formula  space group  system  theory  remark  result
clean (111) surface of copper  -  reaction [C6H4N3]* + HfCp(NMe2)3 → NMe2* + [C6H4N3]Hf(C5H5)(NMe2)2* (HfCp(NMe2)3 = (cyclopentadienyl)tris(dimethylamido)hafnium) at a full inhibitor layer of benzotriazole (bound by benzotriazole → C6H4N3* + ½ H2; 4.7 per nm²), less one molecule per cell,, cell footprint 1.48 nm², gas pressure set to 10 Pa  transition-state theory on r²SCAN+rVV10  not checked against measurements; a higher saddle may lie on the way; a surface atom is drawn up, over an unknown barrier; from a constrained structure, not a true saddle; with estimated vibrations  log10 of the prefactor of the reaction from the adsorbed state in s⁻¹ (250 °C) 12.7; log10 of the rate constant of the reaction from the adsorbed state in s⁻¹ (250 °C) -10.7
H-transfer step from adsorbed CH3CH2NHCH3 to the Ir(111) surface, CH3CH2NHCH3* → CH3CHNHCH3* + H*  -  -  rev-vdW-DF2  not checked against measurements  reaction energy (each species adsorbed separately) -0.35 eV
isolated Co adatom on F-covered Si(111) (F bound 1:1 to the top-layer Si atoms)  -  -  DFT (PBEsol)  the same calculation in r2SCAN+rVV10 missed its lab check on barriers; the adatom is metastable, as it's lower once it enters or rearranges the surface; it may sink or react before it hops; it lies within the top layers, so is no ordinary adatom; an idealized termination  hopping diffusion barrier in the easiest direction 1.550 eV
tetragonal iridium oxide  P42/mnm, tetragonal  F interstitial, 1 bar F2 atmosphere, in the absence of compound formation  PBEsol on rescaled r²SCAN geometries  not checked against measurements  log10 of the solubility in F atoms per host atom (100 °C) -29.7; log10 of the solubility in F atoms per host atom (400 °C) -18.4; log10 of the solubility in F atoms per host atom (800 °C) -13.2